First-principles data

barium silver copper antimonide (BaAgCuSb₂) (P4/nmm, no. 129); PBEsol; DOS near EF (about ±0.2 eV): 0.365 states/eV per atom; G_VRH: 28.75 GPa; Hill-averaged Young's modulus: 75.28 GPa; elastic modulus C11: 95.47 GPa; elastic modulus C12: 49.06 GPa; elastic modulus C13: 51.61 GPa
Fe₃Ir intermetallic (Pmmn, no. 59), (100) slab, 8.0 Å thick film; HSE06; DOS near EF (about ±0.2 eV): 0.349 states/eV per atom; spin polarization near the Fermi level: -35.79 %; maximum atom-resolved spin moment: 3.316 μB
niobium vanadium carbide (NbV₂C) (Cmcm, no. 63); optB88-vdW; DOS near EF (about ±0.2 eV): 0.524 states/eV per atom
NiTi intermetallic (P2₁/m, no. 11), (001) slab, 13.9 Å thick film; HSE12s; DOS near EF (about ±0.2 eV): 0.403 states/eV per atom
WPd4Au (Pmmm), (110) surface, 9.1 Å film; LDA; DOS near EF (about ±0.2 eV): 0.598 states/eV per atom
ZrVAg (P4/nmm), (100) surface, 10.7 Å film; HSE06; DOS near EF (about ±0.2 eV): 0.708 states/eV per atom
zirconium indium nitride (Zr₂InN), (112̄0)-oriented film, ≈10-Å-thick layer, indices in the ordered crystal's lattice basis; HSE06; DOS near EF (about ±0.2 eV): 0.318 states/eV per atom
Ba₅Ca intermetallic (P6̄2m, no. 189), (101̄0) slab, 6.4 Å thick film; PBEsol (remark: doubtful: the cells may differ in a second way, such as a distortion that only some of them made, so their differences needn't come from the stated change); DOS near EF (about ±0.2 eV): 1.847 states/eV per atom
Ti2In2N (R-3m); r2SCAN+SOC; DOS near EF (about ±0.2 eV): 0.534 states/eV per atom
Rh₂Pt intermetallic (Pnma, no. 62), (100) slab, 5.4 Å thick film; AM05; DOS near EF (about ±0.2 eV): 2.297 states/eV per atom
Zr2RuGa3 (P63/mmc), (10-10) surface, 4.5 Å film; HSE06; DOS near EF (about ±0.2 eV): 0.726 states/eV per atom
dimolybdenum carbide (Mo₂C) (Pnnm, no. 58), (110) slab, 10.4 Å thick film; N12; DOS near EF (about ±0.2 eV): 0.665 states/eV per atom